Simulation summary

Formula & Symmetry & Case & Method & Remark & Result \\
\hline
NaCaYCdF8 & I-4m2 & - & r2SCAN, Reuss's bound at 300 K & - & r2SCAN-calculated K_Reuss at 300 K 79.5 GPa \\
ScMn6Sn6 & P6/mmm & - & r2SCAN & - & E_form of the lowest-energy stoichiometric antisite pair 1.16 eV \\
In2Se2S & I41md & - & HSEsol & - & calculated band-gap energy 2.3 eV \\
kesterite AgCuZnSnSe4 & - & - & r2SCAN & - & bulk elastic modulus 59 GPa \\
Mg2Sn2As3P & C2 & interstitial Ag & r2SCAN & - & ΔV_rel(Ag_i) 23.1 Å^3; total magnetic moment of the cell with one extra Ag atom relative to the pristine cell 0.00 μ_B \\
V3C2 & Cmcm & (001) surface & r2SCAN+rVV10 & - & work function 4.0 eV \\
Mg2HgZnSe4 & I-42m & - & derived from a search for surface states (r2SCAN+rVV10) & may differ on a face or cut of like energy & bulk bandgap retention at the surface with a semilocal functional 96 % \\
Pd7In & I4/mmm & interstitial boron atom & r2SCAN & - & single-atom boron binding energy in the host 1.27 eV; ΔV_rel(B_i) 9.1 Å^3; total magnetic moment of the cell with one extra B atom relative to the pristine cell 0.00 μ_B \\